Within DFT (PBEsol), ordered Sn0.1Si0.4Ge0.5 (space group R3m) (-0.75% isotropic strain within the (0001) plane) is found to have a lattice strain perpendicular to the (0001) planes of 0.359 %.